orthorhombic Ba$_{3}$Ag$_{3}$InTe$_{6}$ in Cmc2$_{1}$, No. 36 by r2SCAN+rVV10 → ∂E$_{g}$/∂p -1.4 meV/GPa, calculated derivative of the band gap with respect to ln V 0.05 eV, calculated a$_{V}$ (lowest direct gap) 0.05 eV, bulk modulus under hydrostatic loading 33.6 GPa
orthorhombic Hf$_{3}$Cu$_{8}$ in Pnma, No. 62 by r²SCAN → Fermi-level density of states g(E$_{F}$) in the presence of SOC 0.57 per eV per atom, E$_{coh}$ (SOC) 4.65 eV atom⁻¹
tetragonal La$_{2}$SeSF$_{2}$ in P4mm, No. 99 by r²SCAN → incompressibility 93 GPa
monoclinic Gd$_{4}$BCl$_{5}$ in C2/m, No. 12 by r2SCAN+rVV10 → Gd–B nearest-neighbor distance 2.50 Å, Gd–Cl nearest-neighbor distance 2.76 Å
VFeNi6 in P4/mmm by r²SCAN → Drude plasma frequency 2.13 eV, RMS Fermi velocity 2.33 ×10⁵ m/s, resistivity–mean free path product (ρλ) 31.5 ×10⁻¹⁶ Ω m², plasma frequency along the direction where it is lowest 1.56 eV, largest intraband plasma frequency 2.36 eV, resistivity scaling figure of merit ρλ for the best axis 25.2 ×10⁻¹⁶ Ω m²
tetragonal CrMnRu$_{4}$Ga$_{2}$ in P4/mmm, No. 123 by r²SCAN → Cr 3d electron count per atom (filled states) 4.8, normalized first moment of the occupied Cr 3d projected density of states about E$_{F}$ -1.82 eV, Mn 3d electron count per atom (filled states) 5.5, normalized first moment of the occupied Mn 3d projected density of states about E$_{F}$ -2.59 eV, Ru 4d electron count per atom (filled states) 7.4, normalized first moment of the occupied Ru 4d projected density of states about E$_{F}$ -2.34 eV
tetragonal YAsTe in P4/nmm, No. 129 by r2SCAN+rVV10 → calculated energy gap 0.00 eV
orthorhombic ScNi$_{2}$Al$_{5}$ in Immm, No. 71 by r²SCAN → Ni quadrupolar coupling magnitude 4.04 MHz, maximum nickel nuclear quadrupole resonance (NQR) frequency 2.05 MHz
tetragonal ReTeSeCl$_{4}$ in I$\bar{4}$, No. 82 by r2SCAN+rVV10 → centroid of the occupied Se 4p PDOS (E$_{VBM}$ = 0) -3.34 eV, Cl 3p electron count per atom (filled states) 5.4, centroid of the occupied Cl 3p PDOS (E$_{VBM}$ = 0) -2.43 eV
CaBi2TaO8 in Cmmm by r²SCAN → 3d-projected local density of states at the Fermi level per eV per calcium atom 0.020, 6s-projected local density of states at the Fermi level per eV per bismuth atom 0.25, 6p-projected local density of states at the Fermi level per eV per bismuth atom 0.009, 5d-projected local density of states at the Fermi level per eV per tantalum atom 0.090, 2p-projected local density of states at the Fermi level per eV per oxygen atom 0.13
tetragonal TiRhIn in P4/mmm, No. 123 by r²SCAN → incompressibility 140 GPa
Nb14WGe in Cmmm by r²SCAN → Nb 4d electron count per atom (filled states) 4.2, normalized first moment of the occupied Nb 4d projected density of states about E$_{F}$ -1.75 eV, W 5d electron count per atom (filled states) 4.9, normalized first moment of the occupied W 5d projected density of states about E$_{F}$ -2.04 eV, Ge 4s electron count per atom (filled states) 1.3, normalized first moment of the occupied Ge 4s projected density of states about E$_{F}$ -9.42 eV
trigonal Ti$_{2}$VCo$_{3}$ in P$\bar{3}$m1, No. 164 by r²SCAN → magnetic moment 0.67 Bohr magnetons per atom
trigonal EuMgNi$_{2}$Ge$_{2}$ in P$\bar{3}$m1, No. 164 by r²SCAN → average QTAIM charge of Eu 1.36 e, average QTAIM charge of Mg 1.60 e, average QTAIM charge of Ni -0.65 e, average QTAIM charge of Ge -0.83 e
monoclinic Mn$_{2}$TiS$_{4}$ in C2/m, No. 12 by r²SCAN → mean Mn spin magnetic moment including the spin polarization it induces 4.83 μB
rhombohedral Sc$_{4}$Ni$_{2}$PtAu in R$\bar{3}$m, No. 166 by r²SCAN (remark: metallic, and in good metals electrons carry most of the heat) → bulk-to-shear modulus ratio 2.77, longitudinal wave velocity 4.66 km s⁻¹, transverse elastic wave velocity v$_{t}$ 2.30 km s⁻¹, mean sound velocity v$_{m}$ 2.58 km s⁻¹, Debye temperature (Θ$_{D}$) 298 K, κ$_{ph}$,min 0.77 W/m-K